Crystal & Symmetry & Theory & Remark & Result \\
\hline
Zr8Os13Si3 & P-3m1 & DFT (r2SCAN) & the magnetic order is undecided & largest atomic magnetic moment 0.39 Bohr magnetons; net magnetization 0.10 T; magnitude of the spin polarisation P at the Fermi energy 2 %; ferromagnetic stabilization energy relative to the lowest competing magnetic order 0.0 meV per magnetic atom \\
(111)-oriented Ir1 P1 Rh1 surface & Fm-3m & RPBE & - & H adsorption energy (RPBE) -0.23 eV; S adsorption energy (RPBE) -0.53 eV; RPBE adsorption energy of H relative to that of S 0.30 eV \\